Computed values

We ran HSEsol on monoclinic C₃Ge₄Sn₅ (space group Cm, #8) (remark: doubtful) and found that its density of states within about 0.4 eV of the Fermi level is 0.227 states/eV per atom.
When monoclinic Au₂InSb (space group Pm, #6) is calculated with hybrid DFT (HSE06) (remark: doubtful: it relaxed to a cell whose proportions differ from the given one's by over 8%), the lowest optical phonon at the zone centre (negative if imaginary) is 41.71 cm⁻¹.
We ran PET-OMat-S (machine-learned potential) on rhombohedral Ga₃In₂N₇Sc₂ (space group R3m, #160) and found that its energy of formation is -0.46 eV/atom.
When hexagonal AgBa₂LiP₂ (space group P6̄m2, #187) is calculated with DFT (PBEsol) (remark: without LO-TO splitting), the top optical phonon is 369 cm-1.